Calculations on a free-standing rutile (P42/mnm) SnO<sub>2</sub>(110) slab with 4 cation layers (2×1 cell of 43 Å² with 1 (O → 2 Cl) exchanges per face) with LDA on r2SCAN+rVV10 geometries (remark: not checked against measurements) yield a γ<sub>surf</sub> (mean of both faces, relative to the crystal and free HCl and H2O at 0 K) of 0.49 J/m2, an energy relative to the bulk rutile (P42/mnm) phase and free HCl and H<sub>2</sub>O at 0 K of 165.2 meV per cation, an oxygen-to-chlorine substitution energy of the bare film per O replaced by 2 Cl (reactant HCl, byproduct H<sub>2</sub>O, negative if favorable) of -2.289 eV and a magnitude of the vacuum-level step across the film of 0.00 eV.
Calculations on the V<sub>Si</sub>-P<sub>Si</sub> complex in zircon-type ZrSiO<sub>4</sub> (charge 0, spin 1/2, about Cs symmetry, nucleus: Zr with 8 O at 2.11 to 2.26 Å, 2.15 Å from the atom with the most spin) with hybrid DFT (HSE06) (remark: the isotropic part is numerically unsure by about 3 MHz; the isotropic part lacks core polarization) yield a smallest-magnitude principal value of the ⁹¹Zr hyperfine tensor of 4.16 MHz, a zirconium-91 principal hyperfine coupling (intermediate in magnitude) of 5.33 MHz and a largest-magnitude principal value of the ⁹¹Zr hyperfine tensor of 5.47 MHz.
Calculations on polar orthorhombic (Pca21) HfO<sub>2</sub> with Y on 6.25% of the cation sites and compensating vacancies on 1.56% of the O sites ((001) film, +1% biaxial strain, one Hf<sub>30</sub>Y<sub>2</sub>O<sub>63</sub> SQS, lowest-barrier unconstrained switching path found, 32 f.u.) with r2SCAN+rVV10 (remark: not checked against measurements; the path passes a structure below both polar states) yield a ΔE<sub>sw</sub> (switching barrier) of 23.7 meV per formula unit.
Calculations on a bilayer of BP on MoSSe in AbA Ca stacking (sites lettered from the bottom, anions upper case, MoSSe as Se-Mo-S from the bottom) (stacking written from the bottom layer up, anion sites capitalized, lattice mismatch fully accommodated by strain) with DFT-LDA (remark: not checked against measurements) yield a valence band edge E<sub>v</sub> relative to the vacuum above the top surface of -5.356 eV and an energy of the conduction band bottom with the top-side vacuum level set to zero of -4.499 eV.